DFT results

| compound | case | method | remark | result |
|---|---|---|---|---|
| amorphous InGaZnO4 | O atom (neighbours Ga at 1.84 Å (which has 4 O), In at 2.06 Å (4 O), In at 2.22 Å (6 O); 2.46 Å from the defect) at an O vacancy (charge +2; the missing O was bonded to 2 In and 1 Ga; nearest metals Ga at 2.1 Å, In at 2.5 Å, In at 2.5 Å, Ga at 2.6 Å and Ga at 3.3 Å) | r²SCAN | such values missed their lab check; a learned potential made the glass | nuclear quadrupole coupling constant C_Q of ¹⁷O 5.47 MHz; η (EFG) 0.15 |
| amorphous ternary oxide containing gallium and zinc in a mole ratio of 1 to 5 | O atom (bonded to 2 Ga and 1 Zn at 1.83 to 1.97 Å), defect-free, quenched sample 2 | LAK on r2SCAN geometries | such values missed their lab check; a learned potential made the glass | nuclear quadrupole coupling constant C_Q of ¹⁷O 4.98 MHz |
| In-Ga-Zn oxide (amorphous, 10:1:1 metal atomic ratio) | O atom (bonded to 3 In; 3.14 Å from the defect) at an O vacancy (charge +2; the missing O was bonded to 3 In and 1 Zn; nearest metals Zn at 2.3 Å, In at 2.3 Å, In at 2.4 Å, In at 2.7 Å and Zn at 3.1 Å) | r²SCAN | such values missed their lab check; a learned potential made the glass | nuclear quadrupole coupling constant C_Q of ¹⁷O 6.12 MHz; η (EFG) 0.55 |
| amorphous ternary oxide containing indium and zinc in a mole ratio of 1 to 3 | O atom (bonded to 2 In and 2 Zn; 3.12 Å from the defect) at an O vacancy holding one H (charge -1; as H on metal; the missing O was bonded to 1 In and 3 Zn; nearest metals Zn at 1.5 Å, Zn at 1.8 Å, In at 2.0 Å, Zn at 2.5 Å and Zn at 3.1 Å) | r²SCAN | such values missed their lab check; a learned potential made the glass; it may ionize in a larger cell; metals trap two of the electrons, and in HSE06 such forms are almost never as stable as charge +1 | nuclear quadrupole coupling constant C_Q of ¹⁷O 1.84 MHz; η (EFG) 0.86 |
| amorphous In-Ga-Zn oxide (In:Ga:Zn = 1:2:1) | O atom (bonded to 1 In and 2 Ga; 3.81 Å from the defect) at interstitial H (charge +1; as a hydroxyl; nearest metals Zn at 2.5 Å, Zn at 2.5 Å, Zn at 2.5 Å, Ga at 3.2 Å and Ga at 3.2 Å) | r²SCAN | such values missed their lab check; a learned potential made the glass | nuclear quadrupole coupling constant C_Q of ¹⁷O 5.60 MHz; η (EFG) 0.62 |
| amorphous ternary oxide containing indium and gallium in a mole ratio of 1 to 1 | O atom (bonded to 1 In and 3 Ga at 1.89 to 2.18 Å), defect-free, quenched sample 3 | r2SCAN with semicore states | such values missed their lab check; a learned potential made the glass; the sign means little, as η is near 1 | nuclear quadrupole coupling constant C_Q of ¹⁷O -2.76 MHz |
| In-Ga-Zn oxide (amorphous, 3:1:2 metal atomic ratio) | O atom (bonded to 2 Ga and 1 Zn; 2.99 Å from the defect) at an O vacancy holding one H (charge +1; as H on metal; the missing O was bonded to 2 In and 2 Zn; nearest metals Zn at 1.8 Å, In at 2.1 Å, In at 2.5 Å, Zn at 2.6 Å and In at 3.1 Å) | r²SCAN | such values missed their lab check; a learned potential made the glass | nuclear quadrupole coupling constant C_Q of ¹⁷O 5.34 MHz; η (EFG) 0.15 |
| amorphous In-Ga-Zn oxide (In:Ga:Zn = 2:1:1) | O atom (bonded to 1 In, 1 Ga and 2 Zn; 2.47 Å from the defect) at an O vacancy (charge 0; the missing O was bonded to 1 In, 1 Ga and 1 Zn; nearest metals Ga at 1.5 Å, In at 1.7 Å, Zn at 2.0 Å, Ga at 3.1 Å and Zn at 3.5 Å) | r²SCAN | such values missed their lab check; a learned potential made the glass | nuclear quadrupole coupling constant C_Q of ¹⁷O -3.30 MHz; η (EFG) 0.40 |
| In-Ga-Zn oxide (amorphous, 1:1:2 metal atomic ratio) | O atom (bonded to 1 In and 3 Zn; 2.71 Å from the defect) at interstitial H (charge -1; as H on metal; nearest metals Zn at 1.7 Å, In at 2.1 Å, Zn at 2.3 Å, Ga at 2.6 Å and In at 3.2 Å) | HSE06 on r2SCAN geometries | such values missed their lab check; a learned potential made the glass; usually not the lowest form at this charge | nuclear quadrupole coupling constant C_Q of ¹⁷O -2.99 MHz |
| In-Ga-Zn oxide (amorphous, 4:2:3 metal atomic ratio) | O atom (bonded to 2 Ga and 2 Zn; to 1 In, 2 Ga and 1 Zn without the defect; 3.34 Å from the defect) at an O vacancy holding one H (charge -1; as H on metal; the missing O was bonded to 1 In, 1 Ga and 1 Zn; nearest metals Zn at 1.8 Å, In at 1.8 Å, In at 2.8 Å, In at 2.9 Å and Ga at 3.1 Å) | LAK on r2SCAN geometries | such values missed their lab check; a learned potential made the glass; metals trap two of the electrons, and in HSE06 such forms are almost never as stable as charge +1 | nuclear quadrupole coupling constant C_Q of ¹⁷O -2.31 MHz |
| amorphous In-Zn oxide (In:Zn = 1:1) | O atom (bonded to 2 In and 2 Zn; 2.96 Å from the defect) at interstitial H (charge -1; as H on metal; nearest metals Zn at 1.7 Å, In at 1.8 Å, In at 3.1 Å, Zn at 3.1 Å and In at 3.3 Å) | HSE06 on r2SCAN geometries | such values missed their lab check; a learned potential made the glass; usually not the lowest form at this charge; includes a lasting rearrangement of the glass | nuclear quadrupole coupling constant C_Q of ¹⁷O 1.43 MHz |
| amorphous Ga2O3 | O atom (bonded to 3 Ga; 2.56 Å from the defect) at an O vacancy holding two H (charge 0; as two H on metals; the missing O was bonded to 3 Ga; nearest metals Ga at 1.7 Å, Ga at 1.9 Å, Ga at 2.1 Å, Ga at 2.9 Å and Ga at 3.2 Å) | LAK on r2SCAN geometries | such values missed their lab check; a learned potential made the glass | nuclear quadrupole coupling constant C_Q of ¹⁷O 6.43 MHz |
| amorphous In2O3 | O atom (bonded to 4 In at 2.12 to 2.25 Å), defect-free, quenched sample 4 | r²SCAN | such values missed their lab check; a learned potential made the glass | nuclear quadrupole coupling constant C_Q of ¹⁷O 2.05 MHz; η (EFG) 0.63 |
| In-Ga-Zn oxide (amorphous, 4:1:1 metal atomic ratio) | O atom (bonded to 3 In and 1 Zn; 3.51 Å from the defect) at interstitial H (charge +1; as a hydroxyl; nearest metals Zn at 2.2 Å, Zn at 2.3 Å, In at 2.7 Å, In at 2.7 Å and In at 2.8 Å) | HSE06 on r2SCAN geometries | such values missed their lab check; a learned potential made the glass; includes a lasting rearrangement of the glass | nuclear quadrupole coupling constant C_Q of ¹⁷O 2.61 MHz |
| In-Ga-Zn oxide (amorphous, 2:2:1 metal atomic ratio) | O atom (bonded to 1 In, 1 Ga and 2 Zn; to 1 Ga and 2 Zn without the defect; 3.37 Å from the defect) at interstitial H (charge -1; as a hydroxyl; nearest metals Zn at 2.3 Å, Ga at 2.4 Å, Ga at 2.4 Å, In at 2.8 Å and In at 2.9 Å) | r²SCAN | such values missed their lab check; a learned potential made the glass; it may ionize in a larger cell; metals trap two of the electrons, and in HSE06 such forms are almost never as stable as charge +1 | nuclear quadrupole coupling constant C_Q of ¹⁷O 2.72 MHz; η (EFG) 0.82 |
| amorphous In-Ga oxide (In:Ga = 3:1) | O atom (bonded to 2 In and 1 Ga; 3.46 Å from the defect) at interstitial H (charge -1; as a hydroxyl; nearest metals In at 2.6 Å, Ga at 2.6 Å, In at 2.8 Å, In at 2.8 Å and In at 3.1 Å) | HSE06 on r2SCAN geometries | such values missed their lab check; a learned potential made the glass; it may ionize in a larger cell; metals trap two of the electrons, and in HSE06 such forms are almost never as stable as charge +1; includes a lasting rearrangement of the glass | nuclear quadrupole coupling constant C_Q of ¹⁷O 2.85 MHz |